PbBi2O4 (Cmcm) | optB86b-vdW | density 9.21 g/cm³ | energy above competing phases 61 meV/atom
titanium gallium aluminum germanide (TiGaAlGe) (P4/nmm, No. 129), (113) surface | DFT-LDA | surface energy 1.26 J/m²
Ba3H2Nb8O11 (I4/mmm, No. 139) | r2SCAN meta-GGA | formation energy -2.29 eV per atom
HfSbSeSi4TiZr (Cmcm, No. 63) | r2SCAN meta-GGA | shear modulus 57 GPa | Young's modulus 137 GPa
CsGaSb4Si2S12 (P-42c) | r2SCAN meta-GGA | volume 26.5 Å³ per atom
Mo2O36RuSc17Ta (P1, No. 1) | HSE06 hybrid DFT | computed band gap 2.28 eV
AsCuSSi(11-20) (R3m, No. 160) | r2SCAN meta-GGA | ionization potential 5.00 eV
silver gallium selenide (AgGa5Se8) (P1, No. 1) | r2SCAN+rVV10 | volume 24.4 Å³ per atom